Simulation summary

r²SCAN predicts that the 197Au Mössbauer spectrum of Sc₃AuAl₃Ge₂ [P-62m, hexagonal] has a quadrupole splitting (Au) of -0.81 mm/s, a field gradient Vzz (Au) of -7.62 ×10²¹ V/m² and a field gradient's asymmetry (Au) of 0.00.
r²SCAN+SOC gives VMoPt₄ [Pmmm, orthorhombic] a magnetic anisotropy constant of 0.11 MJ/m³ and a magnetic anisotropy energy of 0.063 meV per magnetic atom.
r²SCAN+rVV10 with HSE06 band edges gives a Nb₅Si₃(110) [I4/mcm]/GeTe(11-20) [R3m] Schottky contact (remark: this method failed a lab check: a barrier's change between two metals on one substrate) a hole barrier of 0.09 eV.
HSE06+SOC predicts that Cu2CdSiTe2S2 [Fmm2] has a undoped Seebeck coefficient (a, 600 K) of -15 μV/K.
r²SCAN+rVV10 gives BaAgN [C2/m, monoclinic] a bulk modulus of 45 GPa.
r²SCAN+SOC predicts that TiV6Cr2 [C2/m] has a magnetic anisotropy constant of 0.016 MJ/m³ and a magnetic anisotropy energy of 0.0030 meV per magnetic atom.
r²SCAN+rVV10 gives the 197Au Mössbauer spectrum of RbAuBr₆ [P-1, triclinic] a quadrupole splitting (Au) of 0.70 mm/s, a field gradient Vzz (Au) of 5.76 ×10²¹ V/m² and a field gradient's asymmetry (Au) of 0.97.
r²SCAN+rVV10 and r²SCAN gives P2S7 [P-1] an electron polaron mass of 2.0 m_e.
r²SCAN with HSE06 band edges gives a vacancy on the titanium sublattice (VTi) in Ruddlesden-Popper Sr₂TiO₄ [I4/mmm, tetragonal] (at the allowed chemical potentials that minimize its formation energy) a formation energy with Fermi level at valence band top (charge +4) of 2.67 eV.
r²SCAN gives Cu₃AsO₆ [C2/c, monoclinic] an energy of formation of -0.86 eV per atom.
r²SCAN+rVV10 shifted to the HSE06 gap gives C₃₆H₂₂F₁₀ [P-1, triclinic] a refractive index at 589 nm of 2.68.
r²SCAN gives Ta₃Mo₂Au [P4/mmm, tetragonal] a field gradient Vzz (Au) of -15.6 ×10²¹ V/m² and a field gradient's asymmetry (Au) of 0.00.
r²SCAN+rVV10 gives Ba₃AsS [P2₁/m, monoclinic] an energy of formation of -1.60 eV per atom.
r²SCAN with HSE06 band edges predicts that tungsten on the tantalum site (WTa) in Li₅TaO₅ [C2/m, monoclinic] has an emission width at 300 K (hole capture at charge 0) of 0.76 eV.
r²SCAN gives the 193Ir Mössbauer spectrum of Ca₂IrAgN [P4/mmm, tetragonal] a quadrupole splitting (Ir) of -7.98 mm/s, a field gradient Vzz (Ir) of -51.7 ×10²¹ V/m² and a field gradient's asymmetry (Ir) of 0.00.
r²SCAN predicts that the 197Au Mössbauer spectrum of Sr₄IrAu [P4/mmm, tetragonal] has a quadrupole splitting (Au) of -0.07 mm/s.